Al1 As1 Ge1 O6 [P4_2nm] / DFT-r2SCAN / B_0: 246 GPa
Al3 Hf2 Mn1(01-12) surface [R-3m] / DFT-r2SCAN / γ_surf: 2.10 J/m^2
LiSc2Hf4Hg2B12 [P-3m1] / DFT-r2SCAN / D_calc: 9.21 g cm⁻³ / ΔE vs. competing phases: 158 meV/atom / cohesive energy of the solid: 6.02 eV atom⁻¹ / DOS at E_F: 0.28 per eV per atom
Ag2 As3 Li7 [Cc] / r²SCAN+rVV10 / D_calc: 4.55 g cm⁻³ / ΔE vs. competing phases: 36 meV/atom / cohesive energy of the solid: 2.84 eV atom⁻¹
sodium yttrium orthosilicate [Pnma] / DFT-r2SCAN / D_calc: 3.69 g cm⁻³ / ΔE vs. competing phases: -30 meV/atom / cohesive energy of the solid: 6.25 eV atom⁻¹
Co2 Mg4 O8 Ti1(112) surface [I4/mmm] / DFT-r2SCAN / γ_surf: 1.85 J/m^2
La4 Pt9 Rh3 [Pm-3m] / DFT-r2SCAN / V/N: 18.4 Å3/atom
Ga1 Mg9 Se12 Zn2 [Cm] / r²SCAN, without spin-orbit coupling, at 300 K / DOS effective mass of electrons m_de: 0.61 m₀ / hole DOS mass: 3.70 m₀